First-principles data

DFT (PBE) run on B20 nickel monosilicide (space group P213, no. 198), neutral silicon on the nickel site (Si_Ni), 32-atom supercell finished: average nearest-neighbor outward relaxation at the defect site = 0.044 Å, largest displacement of a host atom = 0.162 Å
DFT (PBEsol) run on LuRu3C (space group Cmmm, no. 65), neutral lutetium on the ruthenium site (Lu_Ru) (site 1 of 2), (110) biaxial strain ε = +2.4% (indexed on the ordered crystal's axes), 30 atoms per cell finished: average nearest-neighbor outward relaxation at the defect site = 0.163 Å, largest displacement of a host atom = 0.164 Å
DFT (PBE) run on Be5Pd (space group Cm, no. 8), neutral beryllium-site vacancy (V_Be) (site 3 of 3), 36-atom supercell at -0.5% (110) epitaxial strain finished: average nearest-neighbor outward relaxation at the defect site = -0.070 Å, largest displacement of a host atom = 0.093 Å
DFT (PBEsol) run on A15 Nb3Ge (space group Pm-3n), neutral Nb vacancy, 32-atom cell finished: average nearest-neighbor outward relaxation at the defect site = 0.002 Å, largest displacement of a host atom = 0.197 Å
DFT (PBE) run on InGaPSb (space group P2221, no. 17), neutral indium on the antimony site (In_Sb), 32-atom supercell finished: average nearest-neighbor outward relaxation at the defect site = -0.007 Å, largest displacement of a host atom = 0.214 Å
DFT (r2SCAN) run on TiTaNbC3 (space group I4mm), neutral C vacancy (next to 1 Nb, 4 Ta and 1 Ti), 30-atom cell finished: average nearest-neighbor outward relaxation at the defect site = 0.086 Å, largest displacement of a host atom = 0.100 Å
DFT (r2SCAN) run on TaNb3N4 (space group Pmm2), neutral Nb vacancy (site 3 of 3), 32-atom cell finished: average nearest-neighbor outward relaxation at the defect site = 0.081 Å, largest displacement of a host atom = 0.105 Å
DFT (r2SCAN) run on Cd4Se3S (space group Pm-3m, no. 221), neutral selenium-site vacancy (V_Se), 32-atom supercell finished: average nearest-neighbor outward relaxation at the defect site = 0.066 Å, largest displacement of a host atom = 0.093 Å
DFT (PBEsol) run on SrCa3Mg8 (space group P3m1), neutral Ca vacancy (next to 4 Ca and 12 Mg), 36-atom cell finished: average nearest-neighbor outward relaxation at the defect site = 0.013 Å, largest displacement of a host atom = 0.124 Å
DFT (PBE) run on Ga2NAs (space group P3m1, no. 156), neutral nitrogen-site vacancy (V_N), 36-atom supercell finished: average nearest-neighbor outward relaxation at the defect site = -0.237 Å, largest displacement of a host atom = 1.618 Å
DFT (PBEsol) run on InGaAl2N4 (space group Pm), neutral Ga-on-Al antisite (site 1 of 2), 32-atom cell finished: average nearest-neighbor outward relaxation at the defect site = 0.047 Å, largest displacement of a host atom = 0.051 Å
DFT (PBE) run on B2TaNbO8 (space group I-4m2), neutral Nb-on-Ta antisite, 48-atom cell finished: average nearest-neighbor outward relaxation at the defect site = 0.000 Å, largest displacement of a host atom = 0.003 Å
DFT (PBE) run on Ge2Si3C5 (space group P3m1, no. 156), neutral carbon-site vacancy (V_C) (site 2 of 5), 40-atom supercell finished: average nearest-neighbor outward relaxation at the defect site = -0.030 Å, largest displacement of a host atom = 0.039 Å
r2SCAN+rVV10 run on ScGe2SbTe5 (space group P3m1, no. 156), neutral antimony on the scandium site (Sb_Sc), 36-atom supercell finished: average nearest-neighbor outward relaxation at the defect site = 0.097 Å, largest displacement of a host atom = 0.283 Å
DFT (PBEsol) run on TaNbC2 (space group R-3m, no. 166), neutral tantalum on the niobium site (Ta_Nb), 28-atom supercell finished: average nearest-neighbor outward relaxation at the defect site = -0.016 Å, largest displacement of a host atom = 0.017 Å
DFT (PBEsol) run on TaTi3Si4 (space group Pmmm, no. 47), neutral silicon-site vacancy (V_Si) (site 1 of 2), 32-atom supercell finished: average nearest-neighbor outward relaxation at the defect site = -0.030 Å, largest displacement of a host atom = 0.087 Å